Calculations on the reaction [C8H18O3P]* + Ru(tmm)(CO)3 → [C8H18O3P]Ru(tmm)(CO)2* + CO (Ru(tmm)(CO)3 = tricarbonyl(trimethylenemethane)ruthenium) at a full inhibitor layer of octylphosphonic acid (bound by OctPO3H2 + OH* → PC8H18O3* + H2O; 4.1 per nm²), less one molecule per cell, on amorphous SiO<sub>2</sub> surface bearing 4.1 OH groups per nm² (1.45 nm² cell) with r2SCAN+rVV10 (remark: an unconfirmed saddle; one patch of a glass that a learned potential made; the reference layer relaxed to a lower form; the slab has a lower form) yield a Bader charge of the reacting O atom at the transition state of -1.46 e, a Bader charge of the reacting Ru atom at the transition state of 0.86 e and a Bader charge of the reacting C atom at the transition state of 1.17 e.
Calculations on the reaction O-H* + Hf(NMe2)4 → O-Hf(NMe2)3* + HNMe2 (Hf(NMe2)4 = tetrakis(dimethylamido)hafnium) at a full inhibitor layer of imidazole (bound by imidazole + OH* → C3H3N2* + H2O; 3.3 per nm²) on amorphous HfO2 with 6.7 OH per nm² (1.19 nm² cell) with r2SCAN+rVV10 (remark: one patch of a glass that a learned potential made) yield a Bader charge of the reacting O atom at the transition state of -1.33 e, a Bader charge of the reacting H atom at the transition state of 0.59 e, a Bader charge of the reacting Hf atom at the transition state of 2.40 e and a Bader charge of the reacting N atom at the transition state of -1.22 e.